Formula; Space group; System; Method; Remark; Result
zinc-blende GaAs; F-43m; N on As's site next to interstitial H, net spin 1 μB at charge 0 and 0 μB at charge -1, in a metastable form at charge 0; HISS; "one vibration describes it poorly; such values missed their lab check"; "effective phonon frequency ħΩ for charge state 0 in the 0/-1 configuration coordinate diagram 17 meV; Huang–Rhys factor S for relaxation in charge state -1 from the geometry of charge state 0 38; effective phonon frequency ħΩ for charge state -1 in the 0/-1 configuration coordinate diagram 21 meV"
antiferrodistortive O₃SrTi; -; Zn_Ti, total magnetic moment 0 μB for q = 0 and 1 μB for q = -1; HSE06 hybrid DFT; "one charge is never the lowest (negative U); one vibration describes it poorly; depends on the cell's size; may include a distortion of the host itself; such values missed their lab check"; "effective phonon frequency ħΩ for charge state 0 in the 0/-1 configuration coordinate diagram 55 meV; effective phonon frequency ħΩ for charge state -1 in the 0/-1 configuration coordinate diagram 27 meV"
alpha-Al₂O₃; #167; Nᵢ, total magnetic moment 1 μB for q = +2 and 2 μB for q = +1; r2SCAN meta-GGA; "the same atoms are lower as another defect; a lower electronic state was found; such values missed their lab check"; "effective phonon frequency ħΩ for charge state +2 in the +2/+1 configuration coordinate diagram 85 meV; Franck–Condon energy EFC in final charge state +1, from the ground-state geometry of initial charge state +2 5.44 eV; Huang–Rhys factor S for relaxation in charge state +1 from the geometry of charge state +2 99; effective phonon frequency ħΩ for charge state +1 in the +2/+1 configuration coordinate diagram 53 meV"
monoclinic HfO2; P21/c; Al on Hf's site next to Al on Hf's site, net spin 1 μB at charge +1 and 0 μB at charge 0; r2SCAN meta-GGA; "the same atoms are lower as another defect; such values missed their lab check"; "effective phonon frequency ħΩ for charge state +1 in the +1/0 configuration coordinate diagram 24 meV; Franck–Condon energy EFC in final charge state 0, from the ground-state geometry of initial charge state +1 1.21 eV; Huang–Rhys factor S for relaxation in charge state 0 from the geometry of charge state +1 35; effective phonon frequency ħΩ for charge state 0 in the +1/0 configuration coordinate diagram 29 meV; PL FWHM (0 K, electron capture, initial charge +1) 0.56 eV"
cassiterite (O₂Sn); -; Y_Sn, total magnetic moment 1 μB for q = 0 and 0 μB for q = -1; HSE06 hybrid DFT; such values missed their lab check; "effective phonon frequency ħΩ for charge state 0 in the 0/-1 configuration coordinate diagram 25 meV; Franck–Condon energy EFC in final charge state -1, from the ground-state geometry of initial charge state 0 1.29 eV; Huang–Rhys factor S for relaxation in charge state -1 from the geometry of charge state 0 37; effective phonon frequency ħΩ for charge state -1 in the 0/-1 configuration coordinate diagram 30 meV; PL FWHM (0 K, electron capture, initial charge 0) 0.53 eV"